## Bi2Te3, Si substituting for Bi in a sheet, 7.14% Si
PBEsol results
calculated widest band gap in the vicinity of the Fermi level: 0.416 eV
calculated ε(lowest unoccupied) − ε(highest occupied): 0.062 eV